Q: What does r2SCAN give for yttrium oxytungstate (space group Ccce)?
A: The formation energy is -3.27 eV/atom.
Experimentally, Y2WO6 (P2/c) has a formation enthalpy of -2929 kJ/mol.

Q: What does r2SCAN+rVV10 give for LiPb2Se6 (space group I4/mcm)?
A: The formation energy is -0.47 eV/atom.

Q: What does r2SCAN give for Ti6CN6 (space group R-3)?
A: The formation energy is -1.68 eV/atom.

Task: estimate the r2SCAN result for Ti2Nb4O2N5 (space group P-3m1).
Answer: formation energy -1.83 eV/atom